Calculated properties

Rb2TeS2 (Cmc21) (under biaxial strain of +1% in the (001) plane) was studied in PBEsol, where its strain energy per atom equals 0.826 meV atom⁻¹ and its ⟨σ∥⟩ (tension positive) equals 0.422 GPa. Within PET-OMat-S+D3(BJ) (machine-learned potential), trirutile-type MgBi2O6 (ε = +3% along [001], all other strain components zero) is found to have a strain energy per atom of 9.211 meV atom⁻¹ and a uniaxial tensile stress (negative in compression) of 7.260 GPa. zinc-blende magnesium selenide (under biaxial strain of +1.5% in the (001) plane) was studied in r2SCAN+D3(BJ), where its strain energy per atom equals 1.579 meV atom⁻¹ and its ⟨σ∥⟩ (tension positive) equals 0.638 GPa. Within r2SCAN+SOC, ordered In0.5Al0.5P0.75Sb0.25 (R3m) (under biaxial strain of -1% in the (11-20) plane) is found to have a strain energy per atom of 2.229 meV atom⁻¹ and a ⟨σ∥⟩ (tension positive) of -1.427 GPa. RbK2H2F (I4/mmm) (under biaxial strain of +1.5% in the (001) plane) was studied in PET-MAD-S 1.6 (machine-learned potential), where its strain energy per atom equals 1.511 meV atom⁻¹ and its ⟨σ∥⟩ (tension positive) equals 0.700 GPa. Within LDA, barium zirconate (I4/mcm) (shear strain of +4.5% between the [110] and [001] directions) is found to have a strain energy per atom of 7.435 meV atom⁻¹ and a shear component of the stress tensor of 3.892 GPa. ordered Cd0.6Mg0.4Se (R3m) (shear strain of +2.4% between the [1-100] and [11-20] directions) was studied in PBEsol, where its strain energy per atom equals 0.871 meV atom⁻¹ and its shear component of the stress tensor equals 0.425 GPa. Within AM05, Cd3STe2 (Imm2) (-3% biaxial strain in the (001) plane, other dimensions held) is found to have a strain energy per atom of 18.91 meV atom⁻¹ and a ⟨σ∥⟩ (tension positive) of -3.517 GPa.